At the r²SCAN molecular dynamics level, the recoil ejection of HfF from the surface of fluorinated monoclinic HfO2(001), with 7.6 bridging F per nm², then modified (O replaced by 2 F: 5.7 per nm²) (kick along the outward normal to the group HfF as a whole, which has 2 Hf-O and 5 Hf-F bonds to the surface and whose Hf lies 1.61 Å below the highest atom, 1.06 nm² cell at 0 K) (remark: not checked against measurements) shows an estimated kinetic energy of outward center-of-mass motion of escaped HfF4 for a recoil of 7.906 eV of 0.79 eV, an estimated kinetic energy of outward center-of-mass motion of escaped HfF4 for a recoil of 8.428 eV of 1.68 eV, an estimated kinetic energy of outward center-of-mass motion of escaped HfF4 for a recoil of 10.88 eV of 4.69 eV, an estimated kinetic energy of outward center-of-mass motion of escaped HfF4 for a recoil of 18.13 eV of 10.89 eV and an estimated kinetic energy of outward center-of-mass motion of escaped HfF4 for a recoil of 30.21 eV of 20.39 eV.